DFT results

With PBE+D3(BJ), we obtain for trigonal WVS2Se2 (P3m1) a magnetic moment of 0.14 μB/atom.
With PBEsol, we obtain for tetragonal NbVO4 (P-421m) (-1.6% biaxial strain in the (110) plane) a strain normal to the (110) plane of 0.648 %.
Calculations on monoclinic GeSi5N8 (Pm) (-1.5% biaxial strain in the (001) plane) with MACE-MPA-0 (machine-learned potential) yield a volume of 10.7 Å³/atom.
With PBE, we obtain for orthorhombic TlAgTe (Pnma) (+0.8% biaxial strain in the (001) plane) an energy relative to the unstrained cell of 0.328 meV/atom and a mean in-plane stress, positive in tension of 0.231 GPa.